Computed values

## monoclinic ZrO2 (space group P21/c), La on Zr's site next to interstitial H, charge +1, spin 1/2, about C1 symmetry, nucleus: Zr with 7 O at 2.03 to 2.45 Å, 2.06 Å from the atom with the most spin
r2SCAN on HSE06 geometries results
remark: a lower, rearranged state exists; the isotropic part is numerically unsure by about 3 MHz; the isotropic part lacks core polarization; in a test radical the isotropic part was over 25% off the all-electron value
⁹¹Zr Fermi contact term A_iso: 11.6 MHz